Calculated properties

Formula; Case; Method; Remark; Result
an adlayer of AlF on Al-terminated D023-ZrAl3(110); 1.47 nm² cell; rev-vdW-DF2; "not checked against measurements; lies above a mixture of thinner and denser layers in rev-vdW-DF2"; "mean adsorption energy per adsorbate (negative if bound) (2.0 per nm²) -1.82 eV; mean adsorption energy per adsorbate (negative if bound) (4.1 per nm²) -1.80 eV; mean adsorption energy per adsorbate (negative if bound) (6.1 per nm²) -1.85 eV; mean adsorption energy per adsorbate (negative if bound) (8.2 per nm²) -1.88 eV"
adlayer of vtms on Al/Cu-terminated η2-CuAl(001) (axes b < c < a); 1.48 nm² cell, vtms: vinyltrimethylsilane, SiC5H12; rev-vdW-DF2; "not checked against measurements; a forced packing, past saturation"; mean adsorption energy per adsorbate (negative if bound) (4.1 per nm²) -0.04 eV
an adlayer of tmeda on Al-terminated NiAl(100); 1.49 nm² cell, tmeda: tetramethylethylenediamine; r2SCAN+rVV10//rev-vdW-DF2; "not checked against measurements; at best metastable in rev-vdW-DF2; a forced packing, past saturation"; mean adsorption energy per adsorbate (negative if bound) (3.3 per nm²) -0.87 eV
CO-covered Al/Ru-terminated RuAl(110); A = 1.01 nm²; rev-vdW-DF2; "not checked against measurements; a forced packing, past saturation"; "mean adsorption energy per adsorbate (negative if bound) (13.8 per nm²) -1.46 eV; mean adsorption energy per adsorbate (negative if bound) (15.8 per nm²) -1.09 eV"
CO* on Rh(100); A = 1.16 nm²; r2SCAN+rVV10//rev-vdW-DF2; "a forced packing, past saturation; lies above a mixture of thinner and denser layers in rev-vdW-DF2"; mean adsorption energy per adsorbate (negative if bound) (14.6 per nm²) -1.78 eV